Calculated properties

Q: What does r2SCAN meta-GGA give for CuF3 (P6322, #182)?
A: The elastic stiffness constant C11 is 146 GPa, the elastic stiffness constant C12 is 55.4 GPa, the elastic stiffness constant C13 is 71.0 GPa, the elastic stiffness constant C33 is 178 GPa and the elastic stiffness constant C44 is 76.8 GPa.

Task: estimate the r2SCAN meta-GGA result for K3ReO2(CN)4 (P-1, #2).
Answer: elastic stiffness constant C11 31.7 GPa, elastic stiffness constant C12 18.9 GPa, elastic stiffness constant C13 12.6 GPa, elastic stiffness constant C22 39.8 GPa, elastic stiffness constant C23 20.0 GPa and elastic stiffness constant C33 32.4 GPa

Task: estimate the r2SCAN meta-GGA result for CoNiIr (Imm2, #44).
Answer: elastic stiffness constant C44 147 GPa, elastic stiffness constant C55 41.0 GPa and elastic stiffness constant C66 156 GPa

Q: What does r2SCAN meta-GGA give for Y2PtAu3Ga4 (P-4m2, #115)?
A: The elastic stiffness constant C11 is 144 GPa, the elastic stiffness constant C12 is 81.1 GPa, the elastic stiffness constant C13 is 112 GPa, the elastic stiffness constant C33 is 147 GPa, the elastic stiffness constant C44 is 37.5 GPa and the elastic stiffness constant C66 is 23.9 GPa.

Task: estimate the r²SCAN+rVV10 result for K3SiTe3 (C2/m, #12).
Answer: elastic stiffness constant C46 -1.6 GPa

Task: estimate the r2SCAN meta-GGA result for PtAg5 (P4/mmm, #123).
Answer: elastic stiffness constant C11 190 GPa, elastic stiffness constant C12 73.9 GPa, elastic stiffness constant C13 107 GPa, elastic stiffness constant C33 146 GPa, elastic stiffness constant C44 49.4 GPa and elastic stiffness constant C66 18.6 GPa

Task: estimate the r2SCAN meta-GGA result for ZrRh2Pd (P4/mmm).
Answer: elastic stiffness constant C11 312 GPa, elastic stiffness constant C12 163 GPa, elastic stiffness constant C13 168 GPa, elastic stiffness constant C33 311 GPa, elastic stiffness constant C44 129 GPa and elastic stiffness constant C66 129 GPa

Task: estimate the r2SCAN meta-GGA result for Sc3Au2Ga4 (C2/m).
Answer: elastic stiffness constant C44 56.4 GPa, elastic stiffness constant C55 52.8 GPa, elastic stiffness constant C66 58.4 GPa, elastic stiffness constant C15 -22.1 GPa, elastic stiffness constant C25 -11.8 GPa and elastic stiffness constant C35 -20.9 GPa

Q: What does r2SCAN meta-GGA give for PdVS2 (P-6m2)?
A: The elastic stiffness constant C11 is 167 GPa, the elastic stiffness constant C12 is 53.2 GPa, the elastic stiffness constant C13 is 68.4 GPa, the elastic stiffness constant C33 is 454 GPa and the elastic stiffness constant C44 is 31.9 GPa.

Q: What does r2SCAN meta-GGA give for VNi4Cu3 (I4/mmm)?
A: The elastic stiffness constant C11 is 264 GPa, the elastic stiffness constant C12 is 171 GPa, the elastic stiffness constant C13 is 176 GPa, the elastic stiffness constant C33 is 252 GPa, the elastic stiffness constant C44 is 116 GPa and the elastic stiffness constant C66 is 122 GPa.

Q: What does r²SCAN+rVV10 give for C10H15Br2Cl3O (P21)?
A: The elastic stiffness constant C11 is 15.3 GPa, the elastic stiffness constant C12 is 6.5 GPa, the elastic stiffness constant C13 is 12.7 GPa, the elastic stiffness constant C22 is 21.2 GPa, the elastic stiffness constant C23 is 5.8 GPa and the elastic stiffness constant C33 is 25.3 GPa.

Q: What does r²SCAN+U+rVV10 give for MnInF3 (P-1, #2)?
A: The elastic stiffness constant C44 is 14.0 GPa, the elastic stiffness constant C55 is 12.4 GPa, the elastic stiffness constant C66 is 9.6 GPa, the elastic stiffness constant C14 is 0.3 GPa, the elastic stiffness constant C15 is 0.9 GPa and the elastic stiffness constant C16 is -3.0 GPa.